formula & case & method & remark & ⁷¹Ga quadrupole coupling constant (C_Q) [MHz] \\
\hline
non-crystalline InGaZnO$_4$ & Ga atom (bonded to 4 O; 3.48 Å from the defect) at an O vacancy (charge 0; the missing O was bonded to 3 In and 1 Ga; nearest metals In at 1.7 Å, In at 2.2 Å, Ga at 2.2 Å, In at 2.3 Å and Ga at 3.5 Å) & HSE06 on r2SCAN geometries & such values missed their lab check; a learned potential made the glass; it may ionize in a larger cell & 24.4 \\